Crystal & System & Functional & Remark & Result \\
\hline
4-layer stack of H-MoTe2 in AbA CaC AbA BcB stacking & atomic planes listed from the bottom, A/B/C for anions and a/b/c for cations & HSE06-D3(BJ) on r2SCAN+rVV10 geometries & not checked against measurements & ΔV (top vacuum − bottom vacuum) -53.3 mV; 2D electric polarization along the upward surface normal -0.472 pC/m \\
Ga$_2$Se$_3$/Ga$_2$Se$_3$ bilayer with α-In$_2$Se$_3$-type layers, octahedral sides outward and stacking sequence AcBbA BcCaB & atomic planes listed from the bottom, A/B/C for anions and a/b/c for cations & rev-vdW-DF2 & not checked against measurements & ΔV (top vacuum − bottom vacuum) -25.0 mV; interlayer C-mode frequency (rigid-layer approximation) 12.2 cm⁻¹; rigid-layer breathing mode frequency 22.4 cm⁻¹; ΔV (electrostatic potential averaged over atomic sites, top layer − bottom layer) -26.0 mV \\
a bilayer of GaSe-type Ga2SSe (Se-Ga-Ga-S from the bottom) on H-MoTe2 in AbA BccB stacking & sites lettered from the bottom, anions in capitals, strained to a common lattice & rev-vdW-DF2 & not checked against measurements & ΔV (top vacuum − bottom vacuum) -244.6 mV; interlayer C-mode frequency (rigid-layer approximation) 15.4 cm⁻¹; rigid-layer breathing mode frequency 26.1 cm⁻¹ \\
bilayer of MoSSe (Se-Mo-S from the bottom) on WSe2 in AbA AcA stacking & anion positions in capital letters, lowest plane first, strained to remove the lattice mismatch & rev-vdW-DF2 & not checked against measurements & ΔV (top vacuum − bottom vacuum) -753.1 mV \\
ZrSe$_2$ on GaSe (antiparallel heterobilayer, AbbA AcB stacking) & anion positions in capital letters, lowest plane first, strained to remove the lattice mismatch & HSE06-D3(BJ) on r2SCAN+rVV10 geometries & not checked against measurements & ΔV (top vacuum − bottom vacuum) -105.1 mV \\
a bilayer of WSSe (S-W-Se from the bottom) midway between AbA BcB and AbA CaC stacking & sites lettered from the bottom, anions in capitals & HSE06-D3(BJ) on r2SCAN+rVV10 geometries & not checked against measurements & ΔV (top vacuum − bottom vacuum) 1446.5 mV \\
bilayer of H-WSTe (Te-W-S from the bottom) on MoSe2 midway between AbA BaB and AbA CbC stacking & anion positions in capital letters, lowest plane first, strained to remove the lattice mismatch & rev-vdW-DF2 & not checked against measurements & ΔV (top vacuum − bottom vacuum) -1238.6 mV \\
4-layer stack of MoSi2N4 in AbBcBbA BcCaCcB AbBcBbA BcCaCcB stacking & atomic planes listed from the bottom, A/B/C for anions and a/b/c for cations & HSE06-D3(BJ) on r2SCAN+rVV10 geometries & not checked against measurements & ΔV (top vacuum − bottom vacuum) 126.1 mV; 2D electric polarization along the upward surface normal 1.117 pC/m \\
180°-twisted SnSe$_2$ bilayer with AbC AcB stacking & atomic planes listed from the bottom, A/B/C for anions and a/b/c for cations & HSE06-D3(BJ) on r2SCAN+rVV10 geometries & not checked against measurements & ΔV (top vacuum − bottom vacuum) 14.5 mV \\
bilayer of WSSe (Se-W-S from the bottom) on MoSSe (S-Mo-Se from the bottom) in AbA BcB stacking & anion positions in capital letters, lowest plane first, strained to remove the lattice mismatch & rev-vdW-DF2 & not checked against measurements & ΔV (top vacuum − bottom vacuum) 19.0 mV; interlayer C-mode frequency (rigid-layer approximation) 16.9 cm⁻¹; rigid-layer breathing mode frequency 29.4 cm⁻¹ \\
vdW heterojunction of 1L PtSe$_2$ on 1L HfS$_2$ with antiparallel AbC-AcB stacking order & anion positions in capital letters, lowest plane first, strained to remove the lattice mismatch & HSE06-D3(BJ) on r2SCAN+rVV10 geometries & not checked against measurements & ΔV (top vacuum − bottom vacuum) -45.0 mV \\
2L α-In$_2$Se$_3$ (AbBcA/BaCcB, tetrahedral sides outward) & atomic planes listed from the bottom, A/B/C for anions and a/b/c for cations & rev-vdW-DF2 & not checked against measurements; a layer's own planes slip at some shifts, so it may keep its form only by symmetry & ΔV (top vacuum − bottom vacuum) 32.1 mV; interlayer C-mode frequency (rigid-layer approximation) 12.9 cm⁻¹; rigid-layer breathing mode frequency 21.8 cm⁻¹; ΔV (electrostatic potential averaged over atomic sites, top layer − bottom layer) 32.4 mV \\
bilayer of WSSe (S-W-Se from the bottom) on WSe2 midway between AbA BaB and AbA CbC stacking & anion positions in capital letters, lowest plane first, strained to remove the lattice mismatch & HSE06-D3(BJ) on r2SCAN+rVV10 geometries & not checked against measurements & ΔV (top vacuum − bottom vacuum) 696.8 mV \\
a 3-layer stack of BN in Ab Ba Ab stacking & sites lettered from the bottom, anions in capitals & HSE06-D3(BJ) on r2SCAN+rVV10 geometries & not checked against measurements & ΔV (top vacuum − bottom vacuum) 0.0 mV; 2D electric polarization along the upward surface normal 0.000 pC/m \\
bilayer of MoSSe (Se-Mo-S from the bottom) on MoSe2 in AbA AbA stacking & anion positions in capital letters, lowest plane first, strained to remove the lattice mismatch & optB86b-vdW & not checked against measurements & ΔV (top vacuum − bottom vacuum) -736.4 mV \\
parallel bilayer of WSi2N4 on MoSi2N4 midway between AbBcBbA BcCaCcB and AbBcBbA CaAbAaC stacking & anion positions in capital letters, lowest plane first, strained to remove the lattice mismatch & optB86b-vdW & not checked against measurements & ΔV (top vacuum − bottom vacuum) 1.6 mV \\
bilayer of α-In2Se3-type Ga2S3 (fourfold side down) in AbBcA CaAbC stacking & atomic planes listed from the bottom, A/B/C for anions and a/b/c for cations & optB86b-vdW & not checked against measurements & ΔV (top vacuum − bottom vacuum) -2802.5 mV; interlayer C-mode frequency (rigid-layer approximation) 15.0 cm⁻¹; rigid-layer breathing mode frequency 29.5 cm⁻¹ \\
Bi$_2$Se$_3$ on InSe (antiparallel heterobilayer, AbbA AcBaC stacking) & anion positions in capital letters, lowest plane first, strained to remove the lattice mismatch & HSE06-D3(BJ) on r2SCAN+rVV10 geometries & not checked against measurements; rough at this method's coarser settings & ΔV (top vacuum − bottom vacuum) -36.0 mV \\
antiparallel bilayer of CdI2-type ZnCl2 on H-MoTe2 in AbA BaC stacking & anion positions in capital letters, lowest plane first, strained to remove the lattice mismatch & rev-vdW-DF2 & not checked against measurements & ΔV (top vacuum − bottom vacuum) 124.1 mV; interlayer C-mode frequency (rigid-layer approximation) 15.3 cm⁻¹; rigid-layer breathing mode frequency 30.6 cm⁻¹ \\
antiparallel bilayer of PtS2 on H-MoTe2 midway between AbA BaC and AbA CbA stacking & anion positions in capital letters, lowest plane first, strained to remove the lattice mismatch & rev-vdW-DF2 & not checked against measurements & ΔV (top vacuum − bottom vacuum) -322.0 mV \\
0°-aligned WS$_2$/WS$_2$ bilayer (bottom layer AbA, top layer BcB) & at 0.5 GPa vertical pressure, sites listed from the bottom up, capitals for anions & HSE06-D3(BJ) on r2SCAN+rVV10 geometries & not checked against measurements & ΔV (top vacuum − bottom vacuum) -55.3 mV \\
bilayer of PtSSe (S-Pt-Se from the bottom) on H-MoTe2 in AbA BaC stacking & anion positions in capital letters, lowest plane first, strained to remove the lattice mismatch & HSE06-D3(BJ) on r2SCAN+rVV10 geometries & not checked against measurements & ΔV (top vacuum − bottom vacuum) 554.0 mV \\
a parallel bilayer of PtS2 on GaS in AbbA AbC stacking & sites lettered from the bottom, anions in capitals, strained to a common lattice & HSE06-D3(BJ) on r2SCAN+rVV10 geometries & not checked against measurements & ΔV (top vacuum − bottom vacuum) -29.3 mV \\
a parallel bilayer of MgCl2 on H-MoTe2 in AbA CaB stacking & sites lettered from the bottom, anions in capitals, strained to a common lattice & HSE06-D3(BJ) on r2SCAN+rVV10 geometries & not checked against measurements & ΔV (top vacuum − bottom vacuum) 141.9 mV \\
antiparallel bilayer of SnSe2 on HfSe2 in AbC CbA stacking & anion positions in capital letters, lowest plane first, strained to remove the lattice mismatch & rev-vdW-DF2 & not checked against measurements & ΔV (top vacuum − bottom vacuum) 30.2 mV \\
few-layer WSe$_2$ (N = 4, stacking order AbA BcB AbA BcB) & atomic planes listed from the bottom, A/B/C for anions and a/b/c for cations & HSE06-D3(BJ) on r2SCAN+rVV10 geometries & not checked against measurements & ΔV (top vacuum − bottom vacuum) -44.2 mV; 2D electric polarization along the upward surface normal -0.391 pC/m \\
180°-twisted ZrSe$_2$ bilayer with AbC AcB stacking & atomic planes listed from the bottom, A/B/C for anions and a/b/c for cations & rev-vdW-DF2 & not checked against measurements & ΔV (top vacuum − bottom vacuum) 89.3 mV; interlayer C-mode frequency (rigid-layer approximation) 13.5 cm⁻¹; rigid-layer breathing mode frequency 32.3 cm⁻¹; ΔV (electrostatic potential averaged over atomic sites, top layer − bottom layer) 76.2 mV \\
bilayer of MoSSe (S-Mo-Se from the bottom) in AbA BaB stacking & atomic planes listed from the bottom, A/B/C for anions and a/b/c for cations & rev-vdW-DF2 & not checked against measurements & ΔV (top vacuum − bottom vacuum) 1385.1 mV; interlayer C-mode frequency (rigid-layer approximation) 19.8 cm⁻¹; rigid-layer breathing mode frequency 34.5 cm⁻¹ \\
an antiparallel bilayer of GaSe-type AlTe on InSe in AbbA BaaB stacking & sites lettered from the bottom, anions in capitals, strained to a common lattice & HSE06-D3(BJ) on r2SCAN+rVV10 geometries & not checked against measurements & ΔV (top vacuum − bottom vacuum) 89.1 mV \\
an antiparallel bilayer of PtS2 in AbC AcB stacking & sites lettered from the bottom, anions in capitals & optB86b-vdW & not checked against measurements & ΔV (top vacuum − bottom vacuum) 102.6 mV; interlayer C-mode frequency (rigid-layer approximation) 20.1 cm⁻¹; rigid-layer breathing mode frequency 30.1 cm⁻¹; ΔV (electrostatic potential averaged over atomic sites, top layer − bottom layer) 95.2 mV \\
antiparallel two-layer stack with the lower InSe layer on AbbA sites and the upper CdBr$_2$ layer on CbA sites & anion positions in capital letters, lowest plane first, strained to remove the lattice mismatch & HSE06-D3(BJ) on r2SCAN+rVV10 geometries & not checked against measurements & ΔV (top vacuum − bottom vacuum) 72.7 mV \\
single-layer HfS$_2$ stacked on single-layer GaS in the parallel AbbA BcA arrangement & anion positions in capital letters, lowest plane first, strained to remove the lattice mismatch & optB86b-vdW & not checked against measurements & ΔV (top vacuum − bottom vacuum) -33.0 mV; interlayer C-mode frequency (rigid-layer approximation) 15.9 cm⁻¹; rigid-layer breathing mode frequency 31.8 cm⁻¹ \\